Calculated properties

With r2SCAN ΔSCF on HSE06 geometries, we obtain for an O atom (bonded to 1 B at 1.37 Å and 1 Si at 1.66 Å with an angle of 144°; bonded to the added B; 5.4 Å into the amorphous Si4O5N2 from the interface) at a Si dangling bond (backed by two N and one O) with B in place of the Si (charge 0; 4.0 Å into the amorphous Si4O5N2 from the interface) in a stack of Si4O5N2 on Si(001) (remark: atoms' shifts narrowly missed their lab check; one small model of the interface) an O 1s BE shift vs. the same atom without the defect of 0.11 eV.
With r2SCAN, we obtain for Ti interstitial in a-W$_{39}$Si$_{23}$N$_{38}$ (geometry-optimized from the largest cavities, site average) (remark: a learned potential made the glass) a Ti Bader charge at the local minimum of 1.64 e, a V$_{B}$(Ti), relaxed site of 9.6 Å^3, a μ(Ti) at the equilibrium site of 0 μ_B and a relaxed NN distance around Ti of 2.03 angstrom.
Calculations on Li on Al's site next to Ti on Al's site in wurtzite AlN (P63mc) (charge 0, spin 1/2, about Cs symmetry, nucleus: N with 4 Al at 1.89 to 1.91 Å, 2.88 Å from the atom with the most spin, mean of 2 alike) with r2SCAN on HSE06 geometries (remark: in a test radical the isotropic part was over 25% off the all-electron value) yield an isotropic hyperfine parameter A$_{iso}$ of ¹⁴N of 4.34 MHz and a ¹⁴N anisotropic hyperfine constant b (A∥ = a + 2b) of 2.64 MHz.
With PBEsol ΔSCF on r2SCAN+rVV10 geometries, we obtain for a surface Ti atom (bonded to 8 Si, and to I and Ti of the adsorbate; level with the adsorbate-free surface's top heavy atom; one of 2 alike) beside intact adsorbed TiI4 on bare (001) surface of C54-TiSi$_{2}$ (at a coverage of 0.64/nm²) (remark: its lab check passed, but had no case like this; the thin slab distorts; the surface is metastable, as it has a lower form; partly dissociated, with a bond stretched by over 18%) a Ti 2p3/2 relative binding energy (substrate line set to zero) of 0.51 eV.
Calculations on the reaction Ru(acac)2(CO)2* + O* → Ru(CH3C(O)CHC(CH2)O)(acac)(CO)2* + OH* on Ru(10-15) precovered with 5.9 O per nm² (1.69 nm² cell, acac: acetylacetonate) with rev-vdW-DF2 (remark: the layer rearranges into a higher form than its reference, and a lower one may exist; the search may have missed a lower arrangement of the layer) yield a length of the breaking C-H bond in the transition state of 1.42 angstrom, a hydrogen-oxygen distance in the activated complex (bond being formed) of 1.16 angstrom, a transition-state imaginary-mode wavenumber with immobile slab atoms, sign dropped of 964 cm⁻¹, a Q$_{ads}$^TS (Bader, net) of -1.44 e and a zero-point energy contribution to the forward activation barrier of -0.16 eV.
With DD-RSH-CAM + a hydrogenic model with r2SCAN's band mass, we obtain for an Er-for-Ge substitution in ordered GeSe$_{0.25}$S$_{0.75}$ (P-1, triclinic) (ordered alloy, Wyckoff position 2i, coordinated by 3 S at an average distance of 2.44 Å) (remark: this method missed its lab check; 4f levels left out) a (0/+1) charge transition level above the VBM of 1.54 eV and a (0/+1) charge transition level below the CBM of 0.03 eV.
Calculations on the etch step (*C)3Si• + XeF2(g) → (*C)3SiF + XeF(g) (the dangling bond taking F from XeF2) on SiC (4H polytype, (0001) surface, each top Si singly H-terminated) (computational cell spanning 0.98 nm² in the surface plane) with r2SCAN+rVV10 (remark: not checked against measurements; on the hexagonally stacked one of this polytype's two terraces) yield an energy of reaction for infinitely separated reactants and products of -4.09 eV, an energy change on forming the adsorbed products from the separated reactants of -4.23 eV and a desorption energy of the gas-phase product of 0.13 eV.
With B3LYP-D4/C-PCM with no outer waters, we obtain for [Ir(C$_{2}$H$_{3}$N$_{3}$)(OH)(H$_{2}$O)$_{4}$]²⁺(aq) (octahedral, singlet, ligand bound by 1 ring N, protonated at ring N; ligand, in any protonation state: 1,2,4-triazole) an O–H bond length for the most positively charged H of 0.975 angstrom, a zero-point vibrational energy of 471.3 kJ mol⁻¹ and an Ir coordination number of 6.
With G0W0@ωB97X-D3(BJ)//ωB97X-D3(BJ), we obtain for gaseous RuCp(allyl)(CO) (name: (allyl)(carbonyl)(cyclopentadienyl)ruthenium) (remark: not checked against measurements) a binding energy of occupied level 7 counted down from the HOMO, degenerate levels counted once of 10.8 eV, a binding energy of occupied level 8 counted down from the HOMO, degenerate levels counted once of 12.9 eV, a binding energy of occupied level 9 counted down from the HOMO, degenerate levels counted once of 13.5 eV, a binding energy of occupied level 10 counted down from the HOMO, degenerate levels counted once of 13.9 eV, a binding energy of occupied level 11 counted down from the HOMO, degenerate levels counted once of 14.3 eV and a binding energy of occupied level 12 counted down from the HOMO, degenerate levels counted once of 14.9 eV.
With LC-ωPBE-D3(BJ)/SMD//B3LYP-D4, we obtain for Si–Ge bond cleavage in SiH(GeH$_{3}$)(SiH$_{3}$)-GeH$_{3}$ (a cluster model of SiGe) by OH⁻ in aqueous solution (associative pathway, 3 additional explicit waters, etchant concentration 1 mol/L) (remark: this method missed its lab check; ωB97M-V's barriers for Ge and SiGe are far above those from measured etch rates) a ΔG‡ at 25 °C (maximum rise in G from the reactants or any prior minimum) of 60.5 kJ mol⁻¹ and a log10 of the pseudo-first-order Eyring rate constant per bond in s⁻¹ at 25 °C and 1 mol/L etchant of 2.2.
With rev-vdW-DF2, we obtain for the reaction (Cp)* → cyclo[CCHCHCHCH]* + H* on Si-terminated MnP-type RhSi(011) (axes b < a < c) precovered with 12.6 Si per nm² (1.58 nm² of surface per periodic cell) (remark: this method missed its lab check on clean surfaces' barriers; the barrier may be too high, as the path starts above the reactants' lowest state; the surface itself rearranges; the search may have missed a lower arrangement of the layer; the clean surface was searched harder than the layer) a coverage-induced shift of the transition-state energy from its clean-surface value, both relative to the gas phase of 0.15 eV.
Calculations on a Si dangling bond (backed by three Si, a centre of the Pb family) near the interface of SiO2 on Si0.75Ge0.25(110) strained to Si (0.9 Å into the Si0.75Ge0.25 from interface 1, total charge 0, reaction: Si-H → bare Si + H on a nearby anion) with HISS + transition-state theory with a kT/h prefactor (remark: one path at one site in one model; the same calculation in HSE06 missed its lab check) yield a log10 of the forward rate constant (s⁻¹) from the ZPE-corrected barrier at 125 °C of -16.0 and a log10 of the forward rate constant (s⁻¹) from the ZPE-corrected barrier at 400 °C of -4.0.
Calculations on Hf-O bond breaking by H$_{3}$PO$_{4}$(aq) in HfO$_{2}$ modeled as a Hf(OH)F$_{2}$-OHf(OH)$_{3}$ cluster (3 extra explicit H2O, [etchant] = 1 M, incoming ligand coordinates to the metal first) with LC-ωPBE-D3(BJ)/SMD//B3LYP-D4 (remark: this method missed its lab check; the change with temperature is unreliable; the metal has fewer neighbors than in many solids, so may react far more easily than its film; the metal may hold too few waters; ωB97M-V's barriers on metals are below measured ones; forms with a further bridge, which can be much lower, were left out) yield a log10 of the pseudo-first-order Eyring rate constant per bond in s⁻¹ at 80 °C and 1 mol/L etchant of 4.7 and a log10 of the pseudo-first-order Eyring rate constant per bond in s⁻¹ at 160 °C and 1 mol/L etchant of 5.7.
Calculations on the reaction Si-H + CH3OH → Si-OCH3 + H2 of one molecule with one Si-H bond in a-Si:H with 10 at.% H (H$_{12}$Si$_{108}$ model) (at one representative 1.5 Å bond, attacked Si with bond lengths Si–H 1.50 Å and Si–Si 2.33, 2.35 and 2.48 Å, leaving H bonded to 1 Si) with r2SCAN+rVV10 (remark: not checked against measurements; a learned potential made the glass; some cells of the glass have a lower form) yield an initial-state energy (molecule next to the bond) referenced to the free gas and the bare glass of -0.20 eV.
With rev-vdW-DF2, we obtain for the band of the antisymmetric Hf-O stretch of O bonded to three Hf (mixed with the antisymmetric Hf-O stretch of O bonded to two Hf; skeletal bend at Hf bonded to seven O; one mode per cell) at the reacting site after the step O-H* + O-Hf(OH)3* → (O)2Hf(OH)2* + H2O (earlier: HfCl4 binds at O-H and loses Cl as HCl, then H2O replaces the grafted group's Cl with OH, releasing HCl (three times)) on hydroxylated monoclinic HfO$_{2}$(-111) slab carrying 2.3 bridging and 2.3 terminal OH groups per square nanometer (cell covering 1.3 square nanometres) (remark: the product may have lower forms) a mean bond distance of the stretching bonds of 1.978 angstrom.
Calculations on interstitial H close to the interface of Al$_{2}$O$_{3}$ on the As-terminated (001) surface of GaAs (8.8 Å into the GaAs from interface 1, the upper As-terminated (001) face of GaAs against Al2O3, bonded to 1 As + 1 Ga at charge +1, bonded to 1 Ga at charge -1) with HSE06 (remark: one site in one model; a metastable level; this method missed its lab check) yield an ε(+1/0) − E$_{VBM}$, GaAs of 1.24 eV, an energy from the +1/0 defect transition level up to the GaAs CBM of 0.01 eV, an ε(+1/0) − E$_{VBM}$, a-Al$_{2}$O$_{3}$ of 5.16 eV, an E$_{CBM}$(a-Al$_{2}$O$_{3}$) − ε(+1/0) of 0.28 eV, an ε(0/-1) − E$_{VBM}$, GaAs of 0.34 eV and an energy from the 0/-1 defect transition level up to the GaAs CBM of 0.91 eV.